Calculated properties

With r²SCAN+rVV10//rev-vdW-DF2, we obtain for the reaction MoF6(g) + 7/2 SiH3Cl(g) → MoSi2(s) + 3/2 SiF4(g) + 7/2 H2(g) + 7/2 HCl(g) (remark: this method missed its lab check, putting depositions too far uphill) an electronic reaction energy of -5.84 eV, a reaction free energy with each gas at 1 bar (200 °C) of -7.94 eV, a reaction free energy with each gas at 1 bar (300 °C) of -8.34 eV and a reaction free energy with each gas at 1 bar (400 °C) of -8.76 eV.